compound  space group  system  theory  remark  result  experimental value
Mg  P63/mmc  (10-11) surface, 17.0 Å slab, relaxed in the 1×1 cell, cut between atomic planes 2.02 Å apart  DFT-r2SCAN  -  WF 3.81 eV  Mg (hcp, P63/mmc): work function = 3.66 eV
reaction Ti(CH3)2Cp2* → Ti(CH3)Cp2* + CH3* on N/Ti-terminated TiN(100)  -  -  r²SCAN+rVV10//rev-vdW-DF2  this method puts whole depositions too far uphill  reaction energy E_rxn, non-interacting separate adsorbates -0.63 eV  -
molybdenite (molybdenum disulfide)  P6₃/mmc  V_{Mo}–P_{S} complex, 2H polytype, at the measured lattice, charge -3  DFT-r2SCAN  -  mean Bader charge on 2 S atoms at 3.9 Å from the defect centre -0.69 e; mean Bader charge on 2 Mo atoms at 4.1 Å from the defect centre 1.29 e  -
bare Rh(111)  -  ordered monolayer of the phosphonic acid C2H7O3P (R-PO(OH)2 → RPO3H* + ½ H2, R = ethyl)  r²SCAN+rVV10 on rev-vdW-DF2 geometries  not checked against measurements; a small difference, which magnifies errors  ΔE_rxn per additional molecule for a coverage change from 3.22 to 4.02 nm⁻² (exothermic if negative) -2.0 eV; ΔE_rxn per additional molecule for a coverage change from 4.02 to 4.60 nm⁻² (exothermic if negative) -1.8 eV  -